DFT results

bixbyite In2O3 (Ia-3), P on O's site, charge +5, P relaxed off the site, like an interstitial beside a vacancy, no free-carrier scattering, 1e20 defects/cm³ / r2SCAN + T-matrix and Boltzmann transport (remark: this method missed its lab check on dopants that give free carriers; the defect's scattering is probably a little low; may not be converged in the phonon mesh; rough, as an atom is too loosely held to be harmonic) / LTC at 300 K with the defect modelled solely by changes in interatomic force constants: 5.52 W/mK
dissociation of adsorbed H₂ into 2 H adatoms on Mo(110) at a Cp coverage of 1.7 nm⁻², slab cell with a surface area of 1.75 nm² / optB88-vdW//rev-vdW-DF2 (remark: the same calculation in rev-vdW-DF2 missed its lab check on clean surfaces' barriers) / forward activation barrier from the adsorbed reactant: 0.08 eV / reverse reaction barrier with respect to separately adsorbed products: 1.04 eV / E_a,app (from the gas-phase reactant): -0.25 eV